Calculated properties

We ran r²SCAN+U on ZnMnCr₂F₈ (C2/m) and found that its principal EFG component Vzz at the Zn site is -3.97 ×10²¹ V/m², its Zn quadrupolar asymmetry parameter ηQ is 0.99, its Zn quadrupolar coupling magnitude is 11.7 MHz, its highest ν_NQR(Zn) is 3.10 MHz, its principal EFG component Vzz at the Mn site is 4.75 ×10²¹ V/m² and its Mn quadrupolar asymmetry parameter ηQ is 0.63.